First-principles data

compound	case	functional	near-Fermi-level density of states (DOS, window half-width ≈ 0.2 eV) [states/eV per atom]
CuAu I(110) surface	16.0 Å thick film	LDA	0.319